DFT results

## PbZrSr2O6 (I4/m, #87)
LDA results
remark: doubtful: it includes the strain energy of another functional's geometry
formation energy: -2.9 eV per atom

## HfAgBaNaS4 (I-4, #82)
r2SCAN results
volume: 26 Å³ per atom

## C13H11Br2N2Sb (Cm, #8), at a pressure of 8 GPa
PBEsol results
lowest optical phonon at the zone centre (negative if imaginary): 76.36 cm⁻¹
mean electronic relative permittivity: 5.245
long-wavelength refractive index (mean over directions): 2.290

## CaMg2S3 (C2/m)
LDA results
remark: doubtful
electron effective mass: 0.45 electron masses

## Rh8Li3ZnGe4 (I4/mmm)
PBEsol results
lowest optical phonon at the zone centre (negative if imaginary): 105.8 cm⁻¹

## Al8P2As4BiSb (I-42m, #121)
mBEEF results
remark: doubtful: it includes the strain energy of another functional's geometry
formation energy: -0.5 eV per atom

## IrNi5 (P-62m)
rVV10+SOC results
magnetic moment: 0.5 μB per atom

## CH3N3O2Se (P-1, #2)
TM results
remark: doubtful
electron effective mass: 3.36 electron masses

## xenon (P63/mmc, #194), at a pressure of 2 GPa
HSE06+D3 results
volume: 49 Å³ per atom

## Au6PtCd (I4/mmm, #139)
MACE-MPA-0 (machine-learned potential) results
remark: without LO-TO splitting
highest zone-center phonon: 140 cm⁻¹

## PtCu (C2), -2.4% biaxial strain in the (100) plane
r2SCAN results
remark: doubtful: the average over energy may be far from the value at the Fermi level itself, and can even change the other way
density of states within about 0.2 eV of the Fermi level: 0.601 states/eV per atom

## GaNi3 (I4/mmm, #139)
OFR2 results
formation energy: -0.3 eV per atom

## ordered Sn0.5Ge0.25Si0.25 (R-3m, #166), (11-20) in-plane biaxial strain of -1.2%
r2SCAN results
density of states within about 0.2 eV of the Fermi level: 0.112 states/eV per atom
mean in-plane stress, positive in tension: -1.306 GPa

## CuAlSSe (C2/m, #12)
HSE06 results
theoretical band gap: 1.7 eV

## B-type yttrium oxide, (010) in-plane biaxial strain of +4.5%
r2SCAN results
longest distance from Y to its first shell of neighbours: 2.897 Å
strain normal to the (010) plane: -2.939 %

## SnTaSe4 (P-3m1, #164)
r2SCAN results
density of states within about 0.2 eV of the Fermi level: 0.354 states/eV per atom

## Cd6Se4TeS (C222, #21)
r2SCAN+rVV10 results
remark: doubtful: it includes the strain energy of another functional's geometry
formation energy: -0.7 eV per atom

## Al3Ga4PAs6 (R3m, #160)
HSE06 results
theoretical smallest direct gap: 1.821 eV

## LiBa2AuAs2 (P-6m2)
PET-OMAD-S (machine-learned potential) results
elastic constant C44: 27.62 GPa
Poisson's ratio (Hill average): 0.240
longitudinal speed of sound in a polycrystal: 3.595 km/s
transverse speed of sound in a polycrystal: 2.103 km/s
elastic Debye temperature: 232.9 K

## RuMg2H6 (Fm-3m, #225), +2% [111] uniaxial strain, lateral dimensions fixed
PBEsol results
electron effective mass: 0.71 electron masses

## CdZnSeTe (R3m)
PBEsol results
formation energy: -0.4 eV per atom

## ZnCa3 (Cmcm, #63)
r2SCAN results
formation energy: -0.1 eV per atom

## VZrSnTe6 (Cm, #8)
rVV10 results
formation energy: -0.4 eV per atom

## SrMoF6 (Fm-3m)
PET-OMat-S (machine-learned potential) results
shear modulus (Hill average): 17.68 GPa
Young's modulus (Hill average): 47.25 GPa
elastic constant C11: 125.5 GPa
elastic constant C12: 9.32 GPa
elastic constant C44: 5.61 GPa
Poisson's ratio (Hill average): 0.336

## ordered Ta0.5Nb0.5Rh3 (P4/mmm, #123), (001) in-plane biaxial strain of -3%
PBEsol results
density of states within about 0.2 eV of the Fermi level: 0.543 states/eV per atom
energy relative to the unstrained cell: 42.95 meV/atom
mean in-plane stress, positive in tension: -16.63 GPa

## Co4MoNb5 (P4/mmm, #123)
MACE-MPA-0 (machine-learned potential) results
volume: 15 Å³ per atom

## D019 trititanium aluminide, (10-10) in-plane biaxial strain of +1.2%
r2SCAN results
lattice constant c: 4.686 Å
density: 4.216 g/cm³
mean distance to the nearest neighbour: 2.815 Å
shortest distance from Al to its first shell of neighbours: 2.846 Å
longest distance from Al to its first shell of neighbours: 2.908 Å
strain normal to the (10-10) plane: -0.908 %
measured: unstrained Ti3Al (DO19, P63/mmc): a = 5.77, c = 4.62 Å; unstrained Ti3Al (α2 (DO19), P63/mmc): density = 4.15 g/cm³

## Na2SnCl4I2 (I4/mmm)
GW (G₀W₀@r2SCAN) results
onset of strong absorption (10 per μm): 5.106 eV
reflectance at 589 nm: 7.934 %
refractive index at 589 nm: 1.784
extinction coefficient at 589 nm: 0.000
refractive index at 193 nm: 2.038
extinction coefficient at 193 nm: 0.038

## ordered Si0.5Ge0.375Sn0.125 (Cmm2, #35)
r2SCAN results
median energy of the optical transitions: 3.722 eV

## InPd6Gd2 (P-3m1, #164), +1.5% [0001] uniaxial strain, lateral dimensions fixed
HSE06 results
magnetic moment: 1.6 μB per atom

## Mg2Hg4SeTe5 (Cm, #8)
PET-MAD-S 1.6 (machine-learned potential) results
formation energy: -0.5 eV per atom

## plutonium trifluoride (P63/mmc, #194), +0.8% uniaxial strain parallel to [11-20]
PBEsol results
magnetic moment: 1.2 μB per atom